{"compound": "amorphous ternary oxide containing indium and zinc in a mole ratio of 5 to 1", "system": "O atom (bonded to 1 In and 2 Zn; to 2 In and 2 Zn without the defect; 3.13 Å from the defect) at interstitial H (charge -1; as a hydroxyl; nearest metals Zn at 2.5 Å, In at 2.7 Å, In at 2.9 Å, In at 2.9 Å and In at 3.1 Å)", "method": "HSE06 on r2SCAN geometries", "remark": "such values missed their lab check; a learned potential made the glass; it may ionize in a larger cell; metals trap two of the electrons, and in HSE06 such forms are almost never as stable as charge +1; includes a lasting rearrangement of the glass", "quadrupole coupling C_Q of ¹⁷O [MHz]": 3.92}
{"compound": "an extra Ag atom in amorphous Al2O3", "system": "mean over cells' lowest sites", "method": "DFT-r2SCAN", "remark": "not checked against measurements; a learned potential made the glass", "transition level above valence band (+2/+1) [eV]": 0.20, "transition level above valence band (+1/-1) [eV]": 3.19}